Computed values

crystal & symmetry & functional & result \\
\hline
MoFe4Ni15 & P4/mmm & r²SCAN & shortest Fe–Ni bond length 2.46 Å; NN Ni–Ni separation 2.48 Å; shortest Mo–Ni bond length 2.50 Å \\
Ti2Si3 & Fmmm & r²SCAN & NN Si–Si separation 2.32 Å; shortest Ti–Si bond length 2.58 Å \\
Cs3NaPt2(CN)8·3H2O & C2/c & r2SCAN+rVV10 & shortest O–H bond length 0.97 Å; shortest C–N bond length 1.16 Å; shortest Pt–C bond length 1.97 Å; shortest Na–O bond length 2.32 Å; shortest Cs–O bond length 2.98 Å; shortest Cs–N bond length 3.13 Å \\
C16H13BrN2O3 & Cc & r2SCAN+rVV10 & shortest C–Br bond length 1.90 Å \\
YPd5Ag2 & I4/mmm & r²SCAN & shortest Pd–Ag bond length 2.81 Å; NN Pd–Pd separation 2.87 Å; shortest Y–Pd bond length 2.87 Å \\
Pt3AuBe2 & P4/mmm & r²SCAN & shortest Pt–Be bond length 2.38 Å; NN Au–Au separation 2.81 Å \\
TlAgSbBr6 & P-31c & r2SCAN+rVV10 & shortest Sb–Br bond length 2.78 Å; shortest Ag–Br bond length 2.81 Å; shortest Tl–Br bond length 3.04 Å \\
CaIr3Ga2 & P6/mmm & r²SCAN & shortest Ir–Ga bond length 2.51 Å; shortest Ca–Ga bond length 3.20 Å \\
Nb2CrMn & P4/mmm & r²SCAN & shortest Nb–Mn bond length 2.66 Å; shortest Nb–Cr bond length 2.67 Å \\
Ca5Ga2Ge5 & C2/m & r²SCAN & shortest Ga–Ge bond length 2.44 Å; NN Ge–Ge separation 2.91 Å; shortest Ca–Ge bond length 3.04 Å; shortest Ca–Ga bond length 3.11 Å \\
V5MoFe2 & I4/mmm & r²SCAN & shortest V–Fe bond length 2.57 Å; shortest V–Mo bond length 2.57 Å; NN V–V separation 2.57 Å \\
KEuIrH6 & F-43m & r²SCAN & shortest Ir–H bond length 1.68 Å; shortest Eu–H bond length 2.73 Å; shortest K–H bond length 2.73 Å \\
Sr6ZnTc2O12 & C2/m & r²SCAN & shortest Tc–O bond length 1.88 Å; shortest Zn–O bond length 2.04 Å; shortest Sr–O bond length 2.38 Å \\
Ag5CuBr8 & I-4 & r2SCAN+rVV10 & shortest Cu–Br bond length 2.42 Å; shortest Ag–Br bond length 2.71 Å \\
Sr3ZrSi2O9 & P21/c & r²SCAN & shortest Si–O bond length 1.61 Å; shortest Zr–O bond length 1.98 Å; shortest Sr–O bond length 2.46 Å \\
HfAuZn2 & F-43m & r²SCAN & shortest Au–Zn bond length 2.79 Å; shortest Hf–Au bond length 2.79 Å; shortest Hf–Zn bond length 2.79 Å \\
Ti3Cu4Sn2 & P-62m & r²SCAN & NN Cu–Cu separation 2.48 Å; shortest Ti–Cu bond length 2.54 Å; shortest Cu–Sn bond length 2.55 Å \\
Sc4MnGe8 & Pmm2 & r²SCAN & shortest Mn–Ge bond length 2.40 Å; NN Ge–Ge separation 2.53 Å; shortest Sc–Ge bond length 2.77 Å \\
Sc6In3Al & P21/m & r²SCAN & shortest Sc–Al bond length 2.87 Å; shortest Sc–In bond length 2.95 Å; NN Sc–Sc separation 3.11 Å \\
SrCa8Ag6 & R-3 & r²SCAN & shortest Ca–Ag bond length 3.13 Å; shortest Sr–Ag bond length 3.25 Å \\
Ca2AgSn3 & Cm & r²SCAN & shortest Ag–Sn bond length 2.79 Å; shortest Ca–Sn bond length 3.30 Å \\
ordered CdGeAs1.5P0.5 & C2 & r2SCAN+rVV10 & shortest Ge–P bond length 2.34 Å; shortest Ge–As bond length 2.43 Å; shortest Cd–P bond length 2.55 Å \\
Fe5Ir6Ga & Cmmm & r²SCAN & shortest Fe–Ir bond length 2.58 Å; shortest Ir–Ga bond length 2.59 Å \\
Ca6Pd2Ga & Immm & r²SCAN & NN Pd–Pd separation 2.83 Å; shortest Ca–Pd bond length 2.90 Å; shortest Pd–Ga bond length 2.95 Å; shortest Ca–Ga bond length 3.25 Å \\